- inverse spinel magnesium thioindate (011) [Imma, orthorhombic]: r2SCAN meta-GGA surface formation energy 0.61 J m-2
- Ca2AuGa7 (100) [P4mm, tetragonal]: r2SCAN meta-GGA surface formation energy 0.86 J m-2
- Hf3AuN (010) [Cmcm, orthorhombic]: r2SCAN meta-GGA surface formation energy 2.17 J m-2
- Nb4ZnSi (221) [P4/mcc, tetragonal]: r2SCAN meta-GGA surface formation energy 2.51 J m-2